Calculated properties

Task: estimate the r²SCAN+rVV10 result for trigonal Br6 Pb1 Pr1 Tl1 in P3̄1c, no. 163.
Answer: mh* (ab plane) 0.87 m0 and effective hole mass along the crystallographic c axis 1.3 m0

Task: estimate the DFT-r2SCAN result for triclinic H1 Na1 O8 P2 Zn2 in P1̄, no. 2.
Answer: effective hole mass at 10 degrees from the direction perpendicular to the a–c plane 4.2 m0 and hole eff. mass (a direction) 6.9 m0